First-principles data

Calculations on Mo(110): cyclo[C(CCH)CHCHCHCHCH]* → cyclo[C(CCH)CCHCHCHCH]* + H* with harmonic transition-state theory on optB88-vdW//rev-vdW-DF2 (remark: the same calculation in rev-vdW-DF2 missed its lab check on barriers) yield a decadic logarithm of the forward rate coefficient in s⁻¹ at 200 °C of 3.1, a decadic logarithm of the forward rate coefficient in s⁻¹ at 300 °C of 4.8, a decadic logarithm of the forward rate coefficient in s⁻¹ at 400 °C of 6.1, a log10(k_rev/s⁻¹) at 300 °C, per site at unit coverages of 5.5 and a base-10 logarithm of the reactive sticking coefficient at 300 °C of 0.0.
Calculations on the reaction Ru(cyclo[CH2CHCHCHCHCH])* → Ru* + cyclo[CH2CHCHCHCHCH]* on Ru(0001) precovered with 9.8 O per nm² (1.02 nm² cell) with harmonic transition-state theory on RPBE//rev-vdW-DF2 (remark: the barrier may be too high, as the path starts above the reactants' lowest state; the layer rearranges into a higher form than its reference, and a lower one may exist; DFT didn't follow the whole path) yield a decadic logarithm of the forward rate coefficient in s⁻¹ at 200 °C of -27.2, a decadic logarithm of the forward rate coefficient in s⁻¹ at 300 °C of -20.5 and a decadic logarithm of the forward rate coefficient in s⁻¹ at 400 °C of -15.8.
With harmonic transition-state theory on RPBE//rev-vdW-DF2, we obtain for the reaction cod* + O* → cyclo[CCH2CH2CHCHCH2CH2CH]* + OH* on Ir(211) (cod: 1,5-cyclooctadiene) a 200 °C forward rate constant per site at unit coverages, log10(k/s⁻¹) of -2.0, a 300 °C forward rate constant per site at unit coverages, log10(k/s⁻¹) of 0.7, a 400 °C forward rate constant per site at unit coverages, log10(k/s⁻¹) of 2.6 and a log10(k_rev/s⁻¹) at 300 °C, per site at unit coverages of 0.0.
With harmonic transition-state theory on rev-vdW-DF2, we obtain for RhCl(PF3)2* + Si* -> Rh(PF3)2* + SiCl* on Rh (211) (remark: this method missed its lab check on barriers; a bond is so stretched that an adsorbate may be little more than its pieces; the barrier may be far too high, as the path may not begin at the reactant's lowest pose; only an estimate, as no saddle converged; further bonds break past the saddle) a 200 °C forward rate constant per site at unit coverages, log10(k/s⁻¹) of -0.3, a 300 °C forward rate constant per site at unit coverages, log10(k/s⁻¹) of 2.0 and a 400 °C forward rate constant per site at unit coverages, log10(k/s⁻¹) of 3.5.